substitutional As on Si site 1 of plane 3, with 4 Si nearest neighbors, in sample 14 of an amorphous Ti0.50Si0.50 contact to Si by HSE06 + spin-orbit coupling → E_seg relative to the bulk -0.353 eV, shift in the Schottky barrier for electrons -0.160 eV
O2 on O-covered Rh(111) (θ_O = 1/2 ML) by PET-MAD (a learned potential) → E_a for O2 dissociation 0.00 eV, dissociative chemisorption energy ΔE_diss of O2 -3.18 eV
Si-doped Cu Σ17(223) grain boundary (interstitial positions 1 and 2 both occupied) by PET-MAD (a learned potential, grain ang: 20, relaxed ang: 15) → average segregation energy per defect -0.0215 eV, interfacial energy of the grain boundary 0.674 J/m^2, GB expansion e_GB 1.01 angstrom
substitutional Sb on Ge site 1 of plane 4, with 4 Ge nearest neighbors, in sample 2 of an amorphous Ti0.50Ge0.50 contact to Ge by a tunnelling model on r2SCAN (VASP, relaxed) → log10(contact resistivity in ohm-cm²) -9.63